monoclinic TiIn2Sn (P2/m, No. 10) by r2SCAN meta-GGA -> largest atom-resolved magnetic moment 0.69 μ_B, magnetization 0.00 T, absolute DOS spin polarization at E_F 0.00 %, lowest energy among non-FM spin configurations, referenced to FM -10 meV per magnetic atom
triclinic SrTiO (P-1, No. 2) by r2SCAN meta-GGA -> largest atom-resolved magnetic moment 0.54 μ_B, magnetization 0.00 T, absolute DOS spin polarization at E_F 0.00 %
La2Co4Cu5Ag (Cmmm) by r2SCAN meta-GGA (remark: the magnetic order is undecided) -> largest atom-resolved magnetic moment 1.78 μ_B, magnetization 0.35 T, absolute DOS spin polarization at E_F 31 %, lowest energy among non-FM spin configurations, referenced to FM 1 meV per magnetic atom
tetragonal ScMn3Si (P4/nmm, No. 129) by r2SCAN meta-GGA -> largest atom-resolved magnetic moment 3.71 μ_B, magnetization 0.00 T, absolute DOS spin polarization at E_F 0.00 %, lowest energy among non-FM spin configurations, referenced to FM -199 meV per magnetic atom
rhombohedral Li2FeCuAs2 (R3m, No. 160) by r2SCAN meta-GGA -> largest atom-resolved magnetic moment 3.26 μ_B, magnetization 0.00 T, absolute DOS spin polarization at E_F 0.00 %, lowest energy among non-FM spin configurations, referenced to FM -202 meV per magnetic atom
orthorhombic Nb2VO6 (Pbcn, No. 60) by r²SCAN+U -> largest atom-resolved magnetic moment 2.12 μ_B, magnetization 0.00 T, lowest energy among non-FM spin configurations, referenced to FM -33.8 meV per magnetic atom
rhombohedral Ni3GeS5 (R-3m, No. 166) by r²SCAN+rVV10 (remark: the magnetic order is undecided) -> largest atom-resolved magnetic moment 1.42 μ_B, magnetization 0.08 T
Cu2Be2O5 (P1) by r2SCAN meta-GGA -> largest atom-resolved magnetic moment 0.62 μ_B, magnetization 0.00 T, lowest energy among non-FM spin configurations, referenced to FM -69 meV per magnetic atom
trigonal NbSbSe4 (P3, No. 143) by r²SCAN+rVV10 (remark: the magnetic order is undecided) -> largest atom-resolved magnetic moment 0.54 μ_B, magnetization 0.07 T, absolute DOS spin polarization at E_F 59 %, lowest energy among non-FM spin configurations, referenced to FM 0.0 meV per magnetic atom
monoclinic Ni2ZrO4 (P21/c, No. 14) by r²SCAN+U -> largest atom-resolved magnetic moment 1.66 μ_B, magnetization 0.00 T, lowest energy among non-FM spin configurations, referenced to FM -81 meV per magnetic atom
cubic LiMnCoGe (F-43m, No. 216) by r2SCAN meta-GGA -> largest atom-resolved magnetic moment 3.48 μ_B, magnetization 0.74 T, absolute DOS spin polarization at E_F 89 %, lowest energy among non-FM spin configurations, referenced to FM 44 meV per magnetic atom
Ba2TcO4 (I4/mmm) by HSE06 hybrid DFT -> largest atom-resolved magnetic moment 1.64 μ_B, magnetization 0.00 T, lowest energy among non-FM spin configurations, referenced to FM -226 meV per magnetic atom
monoclinic RhVS4 (P2/m, No. 10) by r²SCAN+rVV10 (remark: the magnetic order is undecided) -> largest atom-resolved magnetic moment 1.25 μ_B, magnetization 0.12 T, absolute DOS spin polarization at E_F 77 %, lowest energy among non-FM spin configurations, referenced to FM 0.0 meV per magnetic atom
orthorhombic SrMnO(BO3) (Pnma, No. 62) by r²SCAN+U (remark: the magnetic order is undecided) -> largest atom-resolved magnetic moment 3.29 μ_B, magnetization 0.56 T, lowest energy among non-FM spin configurations, referenced to FM 1 meV per magnetic atom
orthorhombic SrNb2 (Cmcm, No. 63) by r2SCAN meta-GGA -> largest atom-resolved magnetic moment 0.31 μ_B, magnetization 0.00 T, absolute DOS spin polarization at E_F 6 %
monoclinic ZrTiVMn2Ni (Cm, No. 8) by r2SCAN meta-GGA -> largest atom-resolved magnetic moment 2.91 μ_B, magnetization 0.24 T, absolute DOS spin polarization at E_F 15 %
Cd2Cr4TeS7 (R3m) by r2SCAN meta-GGA -> largest atom-resolved magnetic moment 2.87 μ_B, magnetization 0.49 T, lowest energy among non-FM spin configurations, referenced to FM 5 meV per magnetic atom
orthorhombic Pt3RhO5 (Pnma, No. 62) by r2SCAN meta-GGA -> largest atom-resolved magnetic moment 0.32 μ_B, magnetization 0.00 T, absolute DOS spin polarization at E_F 0.00 %, lowest energy among non-FM spin configurations, referenced to FM -4 meV per magnetic atom
monoclinic CuMgO2 (C2/m, No. 12) by r2SCAN meta-GGA -> largest atom-resolved magnetic moment 0.66 μ_B, magnetization 0.00 T, lowest energy among non-FM spin configurations, referenced to FM -8 meV per magnetic atom
rhombohedral SrFe4V2O12 (R-3, No. 148) by r²SCAN+U -> largest atom-resolved magnetic moment 3.94 μ_B, magnetization 0.00 T, lowest energy among non-FM spin configurations, referenced to FM -172 meV per magnetic atom
monoclinic Y3NiO6 (P21/c, No. 14) by r²SCAN+U (remark: the magnetic order is undecided) -> largest atom-resolved magnetic moment 1.10 μ_B, magnetization 0.09 T, lowest energy among non-FM spin configurations, referenced to FM 0.0 meV per magnetic atom
monoclinic CaMn(PO4)2 (C2/m, No. 12) by r²SCAN+U -> largest atom-resolved magnetic moment 2.55 μ_B, magnetization 0.00 T, lowest energy among non-FM spin configurations, referenced to FM -5 meV per magnetic atom
hexagonal TaV2In (P63/mmc, No. 194) by r2SCAN meta-GGA -> largest atom-resolved magnetic moment 1.96 μ_B, magnetization 0.00 T, lowest energy among non-FM spin configurations, referenced to FM -240 meV per magnetic atom
tetragonal Sc3MgSi (I4/mmm, No. 139) by r2SCAN meta-GGA (remark: the magnetic order is undecided) -> largest atom-resolved magnetic moment 0.17 μ_B, magnetization 0.09 T, absolute DOS spin polarization at E_F 15 %
monoclinic NiTi7N8 (P21/m, No. 11) by r2SCAN meta-GGA (remark: the magnetic order is undecided) -> largest atom-resolved magnetic moment 0.77 μ_B, magnetization 0.06 T, absolute DOS spin polarization at E_F 9 %, lowest energy among non-FM spin configurations, referenced to FM 0.0 meV per magnetic atom
RbBaLuIrO6 (F-43m) by r2SCAN meta-GGA -> largest atom-resolved magnetic moment 1.09 μ_B, magnetization 0.00 T, lowest energy among non-FM spin configurations, referenced to FM -86.2 meV per magnetic atom
Mn5SiO12 (P-1) by r²SCAN+U (remark: the magnetic order is undecided) -> largest atom-resolved magnetic moment 2.52 μ_B, magnetization 0.00 T, lowest energy among non-FM spin configurations, referenced to FM -26 meV per magnetic atom
MnScInAlO6 (P3m1) by r2SCAN meta-GGA (remark: the magnetic order is undecided) -> largest atom-resolved magnetic moment 3.07 μ_B, magnetization 0.00 T
monoclinic NaVTcO5 (C2/c, No. 15) by r2SCAN meta-GGA -> largest atom-resolved magnetic moment 1.32 μ_B, magnetization 0.00 T, lowest energy among non-FM spin configurations, referenced to FM -230.5 meV per magnetic atom
SrCuS2O6 (P21/m) by r2SCAN meta-GGA -> largest atom-resolved magnetic moment 0.44 μ_B, magnetization 0.00 T, lowest energy among non-FM spin configurations, referenced to FM -42.1 meV per magnetic atom
Bi2FeTe5 (C2/m) by r²SCAN+rVV10 -> largest atom-resolved magnetic moment 3.20 μ_B, magnetization 0.00 T, absolute DOS spin polarization at E_F 0.00 %, lowest energy among non-FM spin configurations, referenced to FM -170 meV per magnetic atom
triclinic SrRu2SiBi2 (P1, No. 1) by r2SCAN meta-GGA (remark: the magnetic order is undecided) -> largest atom-resolved magnetic moment 0.23 μ_B, magnetization 0.00 T, absolute DOS spin polarization at E_F 4 %, lowest energy among non-FM spin configurations, referenced to FM 3 meV per magnetic atom